First-principles data

With hybrid DFT (HSE06), we obtain for P_O (site 3 of 3) in monoclinic sodium tellurate(IV) [No. 14] (1 in 24) a lattice parameter a of 5.020 angstrom, a lattice constant b of 10.46 angstrom, a c lattice constant of 7.022 angstrom, a ⟨d_NN⟩ at the dopant site of 2.391 angstrom and a relative change in volume per atom of 4.739 %.
Calculations on trigonal strontium ruthenium aluminum oxide (SrRuAlO6) [No. 149] with MACE-MPA-0 (machine-learned potential) yield a lowest optical phonon frequency at Γ (imaginary shown as negative) of 96.91 cm-1.
With DFT-PBEsol, we obtain for Au_Cu in hexagonal zirconium copper antimonide (Zr5CuSb3) [No. 193] (1 in 4) a density of states within about 0.4 eV of the Fermi energy of 0.586 states/eV per atom.
With DFT-PBEsol, we obtain for the (001) facet of orthorhombic LaNiAu2 intermetallic [No. 63] (11.2 Å film) a WF of 4.51 eV.
Calculations on trigonal Li6Sn2SiF18 [No. 143] with hybrid DFT (HSE06) yield a mixing energy relative to Li2SnF6 and Li2SiF6 in the P321 structure of 5.612 meV/atom.
With r2SCAN+SOC, we obtain for tetragonal Sr2Sb2Te(100) [No. 139] (8.6 Å film) a theoretical band gap of 0.54 eV.
Calculations on monoclinic magnesium molybdenum tungsten selenide (Mg2MoWSe8) [No. 3] with PET-OMAD-S (machine-learned potential) yield an atomic volume of 23.0 Å³/atom.
With HSE06+D3, we obtain for a 2D form of rhombohedral CaMgSbI [No. 166] (1 layer) a cleavage energy of 0.13 J m⁻².
With PET-OMat-S (machine-learned potential), we obtain for the (100) facet of tetragonal PdCu3 intermetallic [No. 139] (5.5 Å film) an E_surf of 1.57 J m⁻².
Calculations on the (100) facet of orthorhombic Ti5Cr intermetallic [No. 65] (8.9 Å film) with DFT (r2SCAN) yield an E_surf of 2.05 J m⁻².
With rMS-RPBEl, we obtain for a (100) film of TaVMo (about 8 Å thick (on the ordered crystal's own axes), with Cr for the outermost V) a net magnetic moment μ of 0.38 μB/atom.
Calculations on neutral Ag_Co in tetragonal CoAgCu4 intermetallic [No. 99] (54-atom cell, from the pure elements) with r2SCAN+rVV10 (remark: doubtful: it includes the strain energy of another functional's geometry) yield a ΔE_f of -0.09 eV.